When the magnesium manganese nitride Mg2MnN3 (space group #36) is calculated with r2SCAN and HSE06, the low-frequency dielectric constant is 13.0. We ran r2SCAN+U and HSE06 on Sr3TiV2O9 (space group C2) and found that its low-frequency dielectric constant is 80.3. We ran r2SCAN and HSE06 on the indium ruthenium oxide InRuO4 (space group #13) and found that its low-frequency dielectric constant is 19.1. When NASICON-type NaSn2(PO4)3 (space group #148) is calculated with r2SCAN, the low-frequency dielectric constant is 6.9. When Na2Ti3O7-type Li2Ti3O7 is calculated with r2SCAN, the low-frequency dielectric constant is 21.9. Experiment gives MnTe (hexagonal, P63/mmc) a static permittivity of 19.3 (single crystal, 300 K, unpolarised light, Kramers-Kronig of IR reflectance). We ran r2SCAN+rVV10 and PBEsol+U on the manganese telluride MnTe (space group #216) and found that its low-frequency dielectric constant is 8.7. When Mg2GaSbO6 (space group R3) is calculated with r2SCAN, the low-frequency dielectric constant is 11.4. When Al(TeO3)F (space group #14) is calculated with r2SCAN, the low-frequency dielectric constant is 9.7. We ran r2SCAN on CuNiSbS3 (space group #19) and found that its low-frequency dielectric constant is 26.3. When AlTa(PO4)2(SO4) (space group Cc) is calculated with r2SCAN, the low-frequency dielectric constant is 8.1. When K2Cd(N3)4 (space group #12) is calculated with r2SCAN, the low-frequency dielectric constant is 6.2. When the strontium terbium sulfide SrTb2S4 (space group #62) is calculated with r2SCAN, the low-frequency dielectric constant is 16.5.